Simulation summary

MgCdZn2O4 (P3m1) by DFT (LDA) => formation energy -1.88 eV/atom
SnSi7Ge7C (R3m) by MACE-MPA-0 (machine-learned potential) => formation energy 0.14 eV/atom
Mg3AlCd3 (Cm) by PET-OMat-S (machine-learned potential) => formation energy -0.02 eV/atom
CdHgSSe (R3m) by DFT (LDA) => formation energy -0.39 eV/atom
LaY2Se3 (Immm) by r2SCAN+rVV10 (remark: doubtful: it includes the strain energy of another functional's geometry) => formation energy -2.11 eV/atom
SnGeBi2Sb2Te8 (C2/m) by MACE-MPA-0 (machine-learned potential) (remark: doubtful: it includes the strain energy of another functional's geometry) => formation energy -0.22 eV/atom
In2SiGeO7 (Imma) by DFT (LDA) (remark: doubtful: it includes the strain energy of another functional's geometry) => formation energy -2.28 eV/atom
SiMoN2H4 (Amm2) by rev-vdW-DF2 => formation energy 0.06 eV/atom